- orthorhombic InGa3Sb3As (Amm2): r2SCAN ΔEf -0.2 eV per atom
- trigonal Sn2CGe (P3m1): PBEsol ΔEf 0.6 eV per atom
- tetragonal Cu2PtNiAl4 intermetallic (P4/mmm): PBEsol ΔEf -0.5 eV per atom
- tetragonal Cs2AuYI6 (cesium gold yttrium iodide) (P4/mmm): PBEsol (remark: doubtful: it includes the strain energy of another functional's geometry) ΔEf -1.5 eV per atom